[SevenNet-l3i5 (machine-learned potential)] hexagonal Ru₄Pt in P6₃/mmc, #194: E_f = 0.03 eV/atom
[vdW-DF-C09] tetragonal BaMgAu₂Ga in I4̄m2, #119, (100) slab, 6.6 Å thick: work function Φ = 2.82 eV
[r²SCAN] monoclinic Bi₃TeSe₃ in P2₁/m, #11: shortest interatomic distance = 2.805 angstrom
[PBEsol] rhombohedral Ti₄Pt₃ in R3̄, #148: density of states within about 0.4 eV of the Fermi energy = 1.037 states/eV per atom
[M08-HX] CaP in P-62m, Sn substituting for P (site 1 of 2), 1 in 18 (remark: doubtful): calculated largest spacing between adjacent energy levels near the Fermi level = 1.725 eV, calculated HOMO-LUMO gap = 1.725 eV, total spin moment per cell = 1 Bohr magnetons
[PBEsol] K2LaRuO6 in Fm-3m, neutral O vacancy, 30-atom cell, from the pure elements: formation energy E_f = 1.06 eV
[r²SCAN] orthorhombic Co₃Si in Pmmn, #59, (100) slab, 7.9 Å thick: nearest-neighbor distance averaged over all atoms = 2.399 angstrom, slab thickness between the outermost nuclei = 6.236 angstrom, shortest interatomic distance = 2.386 angstrom
[r²SCAN+SOC] Zr2PtGe in P21/m, (010) surface, 3.9 Å film: work function Φ = 3.82 eV
[r²SCAN] Zr5Si4 in P63/mcm: density of states within about 0.4 eV of the Fermi energy = 0.480 states/eV per atom
[HISS] orthorhombic ordered Mg₀.₅Cd₀.₅O in Pmmn, #59, (100) slab, 9.4 Å thick: calculated smallest direct gap = 2.366 eV
[BEEF-vdW] D022 vanadium trialuminide in I4/mmm, #139 (remark: doubtful: the average over energy may be far from the value at the Fermi level itself, and can even change the other way): density of states within about 0.4 eV of the Fermi energy = 0.289 states/eV per atom
[HSE06] trigonal NiAgCu₄ in P3̄m1, #164, (101̄0) slab, 6.7 Å thick (remark: doubtful: it includes the strain energy of another functional's geometry): surface energy per unit area = 1.17 J m⁻²